First-principles data

non-crystalline HfO2 with 6.7 surface OH groups per square nanometer, Si2H6 adsorbed, in-plane cell area 1.19 nm²; transition-state theory on rev-vdW-DF2//r²SCAN+rVV10 (remark: not checked against measurements; one patch of a glass that a learned potential made); Arrhenius activation energy of molecular desorption (250 °C) 0.39 eV; log10 of the rate constant of molecular desorption in s⁻¹ (150 °C) 10.5; log10 of the rate constant of molecular desorption in s⁻¹ (250 °C) 11.4; log10 of the rate constant of molecular desorption in s⁻¹ (350 °C) 12.0; log10 of the rate constant of molecular desorption in s⁻¹ (450 °C) 12.4
amorphous SiO2 with 4.1 OH per nm², reaction O-H* + Mo(MeCp)(CO)2(NO) → O-Mo(CO)2(NO)* + MeCpH (Mo(MeCp)(CO)2(NO) = dicarbonyl(methylcyclopentadienyl)(nitrosyl)molybdenum) at a full inhibitor layer of acetic acid (bound by AcOH + OH* → C2H3O2* + H2O; 3.4 per nm²), less one molecule per cell,, 1.45 nm² cell; r²SCAN+rVV10 (remark: an unconfirmed saddle; one patch of a glass that a learned potential made; the slab has a lower form); reacting H-C distance at the transition state 1.89 Å; reacting Mo-O distance at the transition state 2.65 Å; reacting O-H distance at the transition state 0.99 Å; reacting Mo-C distance at the transition state (shortest of 5) 2.46 Å; reacting Mo-C distance at the transition state (longest of 5) 3.21 Å
bare W(110) surface, reaction MoO2(acac)2 → C10H13MoO6* + H* (by C-H scission; MoO2(acac)2 = bis(acetylacetonato)dioxomolybdenum) at a full inhibitor layer of acetic acid (bound by AcOH → C2H3O2* + ½ H2; 7.4 per nm²), less one molecule per cell,, at a gas pressure of 10 Pa, in a 1.48 nm² simulation cell; transition-state theory on optB88-vdW//r²SCAN+rVV10 (remark: not checked against measurements; a product has no bond to the surface, and might desorb; assumes that the H is carried off; with estimated vibrations); log10 of the net rate per site in s⁻¹, ignoring competing reactions (150 °C) -14.3; log10 of the net rate per site in s⁻¹, ignoring competing reactions (250 °C) -12.8; log10 of the net rate per site in s⁻¹, ignoring competing reactions (350 °C) -11.6
clean (100) surface of TiN, reaction Ru(tmm)(CO)3 → Ru(tmm)(CO)2* + CO* (Ru(tmm)(CO)3 = tricarbonyl(trimethylenemethane)ruthenium) at a full inhibitor layer of (dimethylamino)dimethyl(octyl)silane (bound by SiMe2(nOct)(NMe2) → SiC12H28N* + ½ H2; 1.1 per nm²), in-plane cell area 1.78 nm²; r²SCAN+rVV10 (remark: not checked against measurements; from a constrained structure, not a true saddle; other bonds change too; the top may be a constrained point on the way into the layer); transition-state energy (relative to the separated reactants) 0.37 eV; activation barrier (from the adsorbed state) 0.95 eV; shift of the transition-state energy by the inhibitor (inhibited less uninhibited surface, each at its best site) 1.14 eV